- (110)-oriented PdTl2 surface [I4/mcm], slab: large: the study of adsorption in BEEF-vdW (on RPBE's structures) standard deviation of the hydrogen adsorption energy over the BEEF-vdW ensemble 0.11 eV, standard deviation of the sulfur adsorption energy over the BEEF-vdW ensemble 0.16 eV, BEEF-vdW ensemble uncertainty in the adsorption energy difference between H and S 0.11 eV